According to transition-state theory with Eckart tunneling on ωB97M-V//ωB97X-D3(BJ), the bimolecular oxidative-addition reaction between IrCl(CO)2(g) and NH3(g) producing IrH(NH2)Cl(CO)2(g) (remark: this method missed its lab check on rates; may be far slower at low pressure; the pair may be trapped as a complex) has a log10 of the bimolecular rate constant in cm³/(molecule·s) at 100 °C (high-pressure limit) of -16.1, a log10 of the bimolecular rate constant in cm³/(molecule·s) at 200 °C (high-pressure limit) of -15.6, a log10 of the bimolecular rate constant in cm³/(molecule·s) at 300 °C (high-pressure limit) of -15.3 and a log10 of the bimolecular rate constant in cm³/(molecule·s) at 400 °C (high-pressure limit) of -15.0.